formula & space group & system & functional & remark & result \\
\hline
V2CS & R-3m & neutral V vacancy, 28-atom cell & r2SCAN+D3(BJ) & - & density of states within about 0.4 eV of the Fermi energy 0.574 states/eV per atom \\
YSO & Cmce & neutral S vacancy, 36-atom cell, from the pure elements & hybrid DFT (HSE06) & - & formation energy 0.10 eV \\
MgLaCu & P-62m & neutral La vacancy, 27-atom cell & N12 & - & density of states within about 0.4 eV of the Fermi energy 0.959 states/eV per atom \\
Ga$_6$AsSb$_5$ & No. 146 & $\mathrm{Pb_{Ga}}$ (site 4 of 4), on 1 of 12 sublattice sites & optB86b-vdW & doubtful: it includes the strain energy of another functional's geometry & substitution energy 1.22 eV \\